DFT results

CsOsH2Br8 (P-1) by r2SCAN+rVV10 -> elastic constant (C11) 21.5 GPa, elastic constant (C12) 7.4 GPa, elastic constant (C13) 5.0 GPa, elastic constant (C22) 20.3 GPa, elastic constant (C23) 5.3 GPa, elastic constant (C33) 35.2 GPa
Na3Li3Mn2(CO3)2(PO4)2 (P1) by r2SCAN+U -> electron density of states mass 0.62 m_e, effective density of conduction states at 300 K 1.2e+19 per cm³, distance to the next conduction band of its spin 0.68 eV, hole density of states mass 15 m_e, effective density of valence states at 300 K 1.5e+21 per cm³, distance to the next valence band of its spin 0.16 eV